First-principles data

| Compound | Space group | System | Functional | Remark | Result |
|---|---|---|---|---|---|
| a-InGaZnO4 model prepared by cooling at 270 K/ps | - | O atom (bonded to 1 In and 2 Ga; 3.19 Å from the defect) at an O vacancy (charge 0; the missing O was bonded to 1 In, 1 Ga and 2 Zn; nearest metals In at 1.6 Å, Zn at 1.8 Å, Ga at 2.3 Å, Zn at 2.8 Å and Ga at 3.4 Å) | DFT (r2SCAN) | such values missed their lab check; a learned potential made the glass | C_Q(¹⁷O) 4.69 MHz; asymmetry ηQ of the quadrupole coupling tensor 0.63 |
| gas-phase reaction InH2F → InH + HF | - | - | transition-state theory on r2SCAN-D4//PBE0-D3(BJ) | not checked against measurements | log10 k_uni (s⁻¹) in the high-pressure limit at 200 °C -4.6; log10 k_uni (s⁻¹) in the high-pressure limit at 300 °C -1.4; log10 k_uni (s⁻¹) in the high-pressure limit at 400 °C 0.8 |
| N2 on Se's site in free-standing monolayer 2H-WSe2 | - | - | r2SCAN+rVV10 with spin–orbit coupling | the same atoms are lower as another defect; such values missed their lab check | (1-/2-) CTL above the VBM 2.02 eV; (1-/2-) CTL below the CBM -0.60 eV; defect level ε(-1/-2) with respect to the vacuum level -3.07 eV |
| amorphous Al2O3 with 7.2 OH/nm² | - | reaction C3H9OSi* + H* → C3H10OSi at a full inhibitor layer of hexamethyldisilazane (bound by SiMe3(NHSiMe3) + H* → SiC3H9* + SiC3H11N; 2.7 per nm²), 1.11 nm² cell | transition-state theory on r2SCAN+rVV10 | this method missed its lab check on layers' densities and losses; one patch of a glass that a learned potential made; the slab has a lower form | lg(k_des/s⁻¹) for gaseous product desorption, T = 250 °C 9.1 |
| gaseous MoO(SiH3)Cl2 | - | - | ωB97X-D3(BJ) | - | net dipole moment 0.25 D |
| amorphous HfO2 with 6.7 OH per nm² | - | (cyclopentadienyl)tris(dimethylamido)hafnium adsorbed on a full inhibitor layer of methanesulfonic acid (bound by MeSO3H + OH* → CH3SO3* + H2O; 4.2 per nm²), 1.19 nm² cell | transition-state theory on ωB97M-V//r2SCAN+rVV10 | not checked against measurements; one patch of a glass that a learned potential made; with estimated vibrations | Arrhenius Ea for molecular desorption at 250 °C 0.77 eV; log10 of the rate coefficient for molecular desorption in s⁻¹ at 150 °C 9.9; log10 of the rate coefficient for molecular desorption in s⁻¹ at 250 °C 11.6; log10 of the rate coefficient for molecular desorption in s⁻¹ at 350 °C 12.8 |
| H_i in a-In-Ga-O (In:Ga = 3:1) | - | 180-atom sample no. 4 | HSE06 (relaxed in HSE06) + transition-state theory with r2SCAN prefactors | a learned potential made the glass; the activation energy is too high, to judge by measurements | diffusion activation energy of the defect (charge state +1, 100–400 °C) 1.01 eV; log10 of the frequency factor D0 for diffusion in cm²/s, charge +1, 100–400 °C -2.0 |
| gas-phase DI process e⁻ + C2F3Br → 2e⁻ + CFBr⁺ + CF2 | - | parent molecule: bromotrifluoroethylene | PBE0-D3(BJ)//ωB97X-D3(BJ) | - | thermodynamic threshold energy at 0 K 13.53 eV |
| diamond cubic Si | Fd-3m | Tl on Si's site, in its lowest form at each charge | DD-r2SCAN | - | triply degenerate eigenvalue of the elastic dipole tensor (q = -1, EF = Ev, > 0 for dilatation of the crystal) 7.4 eV |
| the first transition state in the aqueous cleavage of the Si-Si bond of SiF-Si across the dimer of a nine-atom cage cut from Si(100) and capped with H (a cluster model of silicon) by OH⁻ | - | 3 further explicit waters, etchant at 1 mol/L, associative path; at this point: Si-O forms and H transfer | ωB97M-V/SMD//B3LYP-D4 | - | WBI of the Si–Si bond to the leaving group 0.94; charge of the central Si in Knizia's intrinsic atomic orbital scheme 0.63 e; net atomic charge of the leaving Si from IAO population analysis 0.03 e; Si-O Wiberg bond order (forming bond) 0.05 |
| layered hexagonal (held flat) Al0.67Sc0.33N with Y on 8.33% of the cation sites | - | clamped to the wurtzite phase's (0001) plane at -1% biaxial strain, one quasi-random Al28Sc16Y4N48 cell | HSE06 on r2SCAN+rVV10 geometries | not checked against measurements | valence band offset (this phase's VBM minus the wurtzite film's, aligned on the anions) 1.31 eV; CBM relative to the wurtzite film's CBM (anion-aligned) -0.86 eV |
| GeH(GeH3)F-GeH3 + F⁻ reaction in water (Ge-Ge cleavage, Ge cluster model) | - | 3 further explicit waters, etchant at 1 mol/L, associative path | ωB97M-V/C-PCM//B3LYP-D4 | this method missed its lab check; in ωB97M-V/SMD it lies below a neighboring minimum, so is no barrier from that side | Gibbs energy of the second transition state relative to the separated reactants (Ge-O forms and Ge-Ge breaks, 25 °C) 109.2 kJ/mol |
| bare CoSi2(111), ending in a Si-Co-Si trilayer | - | surface Si atom (bonded to 3 Co and 2 Si, and to Cl and Mo of the adsorbate; 0.1 Å above the adsorbate-free surface's top heavy atom) beside reacted MoCl5 (split into Cl3Mo (on Co and Si), Cl (on Co and Si) and Cl (on Si)), coverage 0.91 per nm² | r2SCAN ΔSCF on r2SCAN+rVV10 geometries | its lab check passed, but had no case like this; other products may be lower | Si 2p3/2 BE (vs. EF, one-point calibration to experiment) 99.69 eV; Si 2p3/2 relative binding energy (substrate line set to zero) 0.30 eV; initial-state component of the Si 2p3/2 binding energy shift with respect to the substrate line 0.23 eV; Si 2p3/2 final-state shift vs. the substrate line 0.07 eV |
| 2H-WSe2 (space group P63/mmc) with Nb replacing 4.17% of the W atoms (6.7×10²⁰ cm⁻³) | - | bulk layered crystal, periodic array of neutral dopants, at the undoped r2SCAN+rVV10 lattice | r2SCAN on r2SCAN+rVV10 geometries | not checked against measurements | spin–orbit coupling (SOC) contribution to the depth of EF below the valence band top for the pure host with rigid bands at the same hole density -0.056 eV |
| [WO3(OH)]− in water | - | tetrahedral, singlet | ωB97M-V/SMD//B3LYP-D4 with no outer waters | - | IAO partial charge of W 2.06 e; mean IAO charge per oxido ligand -0.88 e; net IAO charge on coordinated hydroxide -0.44 e; net atomic charge of the most positive H from IAO population analysis 0.421 e |
| gaseous Y(SH)3⁺ | - | doublet, cation of: tris(sulfanyl)yttrium | ωB97X-D3(BJ) | - | shortest Y–S bond length (central atom to ligand) 2.451 Å; longest Y–S distance from the central atom to a ligand 2.584 Å; smallest sulfur–yttrium–sulfur angle 67 deg; widest S–Y–S angle 108 deg |
| bare TiN(100) | - | reaction Ru(chd)(CO)3 → Ru(chd)(CO)2* + CO* (Ru(chd)(CO)3 = tricarbonyl(1,3-cyclohexadiene)ruthenium) at a full inhibitor layer of pyridine (bound by pyridine → C5H4N* + ½ H2; 4.5 per nm²), less one molecule per cell,, 1.78 nm² cell, gas at 10 Pa | transition-state theory on optB88-vdW//r2SCAN+rVV10 | not checked against measurements; with estimated vibrations | Arrhenius activation energy of the surface reaction starting from the adsorbed state at 250 °C 1.49 eV; base-10 logarithm of the unimolecular rate constant from the adsorbed state in s⁻¹ at 250 °C -3.0; log10 of the backward rate constant (s⁻¹) at 250 °C 3.9; log10 of the forward rate per site in s⁻¹ at 250 °C, ignoring the reverse reaction -11.5 |
| SiMe3(NEt2) adsorbed on Co(0001), with a full layer of H in fcc hollows | - | coverage 1.19 per nm², intact | rev-vdW-DF2 | not checked against measurements | energy of adsorption, negative when adsorption is favorable -0.63 eV |
| Si adatom on the Si-terminated (021) surface of C49 HfSi2 | - | ideal cut | r2SCAN + transition-state theory with r2SCAN vibrations | this method missed its lab check on pure metals' adatoms; another, rearranged cut of this plane is lower; this ideal face wouldn't be stable in equilibrium | log10 of the defect diffusivity along [100] in cm²/s at 300 °C -5.1 |
| atomic Br adsorbed on hydroxylated monoclinic ZrO2(-111), with 4.5 bridging OH per nm² | - | coverage 0.75 per nm² | r2SCAN+rVV10 | not checked against measurements | energy of adsorption, negative when adsorption is favorable -1.21 eV; E_ads (vs. ½ Br2) -0.04 eV |
| interstitial O near the a-HfO2/a-SiO2 interface | - | 2.2 Å into the amorphous SiO2 from interface 2, bonded to 1 O + 1 Si at charge 0, bonded to 1 Hf + 1 Si at charge -2, Fermi level at the VBM of amorphous HfO2, against O2 molecules | HISS | one site in one model; includes a wider rearrangement of the stack; the defect moves or rebonds away from this site; not converged with the cell's size; not checked against measurements | formation energy of the defect with charge q = -1 3.51 eV |
| 2H-WS2 (space group P63/mmc) with As replacing 1% of the S atoms (3.7×10²⁰ cm⁻³) | - | bulk layered crystal, periodic array of neutral dopants, at the undoped r2SCAN+rVV10 lattice, no spin-orbit coupling | r2SCAN on r2SCAN+rVV10 geometries | not checked against measurements | ratio of free-hole concentration to dopant concentration 1 |
| amorphous SiO2 with an OH coverage of 4.1 nm⁻² | - | etch step (*O)3Si(OH) + SF4(g) → (*O)3SiF + SF3(OH)(g) (SF4 replacing OH), at a site where one Si atom starts bonded to O at 1.59, O at 1.61, O at 1.64, O at 1.65 Å, 1.45 nm² cell | r2SCAN+rVV10 | one patch of a glass that a learned potential made; one site of one small amorphous model; the surface is metastable, as it has a lower form | product-state length of the new Si-F bond 1.56 Å |
| polar orthorhombic (Pca21) ZrO2 with Ce on 6.25% of the cation sites | - | (001) film at 0% biaxial strain, one quasi-random Zr30Ce2O64 cell | DFT (PBEsol) | not checked against measurements | average clamped static dielectric constant 27.8; static dielectric constant normal to the film at fixed strain 29.7; mean high-frequency relative permittivity 5.68; static dielectric constant along the long a axis at fixed strain 23.7; b-axis static k value at fixed strain 30.0; static dielectric constant along the polar c axis at fixed strain 29.7 |